First-principles data

| formula | space group | system | method | result |
|---|---|---|---|---|
| Pb7C3Ge4 | R3m | - | PET-MAD-S 1.6 (machine-learned potential) | stiffness matrix element C44 22.00 GPa; Poisson's ratio (Voigt–Reuss–Hill average) 0.308; longitudinal wave speed cL in a polycrystal 3.269 km s⁻¹; shear sound speed (polycrystalline) 1.720 km s⁻¹; Debye temperature ΘD from the average sound velocity 192.7 K |
| ordered TiSi₀.₆₂₅Ge₀.₃₇₅ | P2/m | under uniaxial strain of +3% in the [001] direction, other dimensions fixed | DFT-PBEsol | electronic DOS in a window of about ±0.4 eV centered on the Fermi energy 0.591 states/eV per atom; E_strained − E_unstrained 9.379 meV per atom; applied uniaxial stress (σ > 0 for tension) 6.770 GPa |